Calculated properties

When a sheet of SnS2 (two layers, parallel, S over a deeper S) is calculated with DFT (LDA), the ionisation energy is 6.90 eV.

When an atomically thin sheet of Bi₂Te₂S (parallel-stacked bilayer, Te on top of S) is calculated with HSE06@PBE, the ionisation energy is 5.43 eV.

When a sheet of MoSe2 (two layers, turned 180°, Se over a hollow) is calculated with rev-vdW-DF2, the ionisation energy is 5.38 eV.

When an atomically thin sheet of Sb₂Se₂Te (bilayer, parallel stacking, Se over Se) is calculated with PBE+D3(BJ), the ionisation energy is 5.23 eV.

When a sheet of InSe (two layers, parallel, Se over Se) is calculated with HSEsol, the ionisation energy is 6.26 eV.

When a sheet of Al2SeS (two layers, turned 180°, Se over S) is calculated with r2SCAN+D3(BJ), the ionisation energy is 6.08 eV.

When an atomically thin sheet of PtO₂ (bilayer, 180° twist, O above subsurface O) is calculated with MS2, the ionisation energy is 7.26 eV.

We ran DFT (LDA) on an atomically thin sheet of Sb₂SeTe₂ (two monolayers stacked with a 180° twist, tellurium above antimony) (remark: doubtful) and found that its ionisation energy is 5.34 eV.

We ran DFT (LDA) on a sheet of WTe2 (two layers, parallel, Te over a hollow) (remark: doubtful) and found that its ionisation energy is 4.90 eV.

When an atomically thin sheet of WSSe (parallel-stacked bilayer, Se on top of W) is calculated with vdW-DF (remark: doubtful), the ionisation energy is 5.93 eV.

We ran revPBE+D3(BJ) on an atomically thin sheet of GaS (parallel-stacked bilayer, S on top of Ga) and found that its ionisation energy is 5.74 eV.

When an atomically thin sheet of ordered In₀.₅Ga₀.₅Te is calculated with SCAN (remark: doubtful), the ionisation energy is 5.58 eV.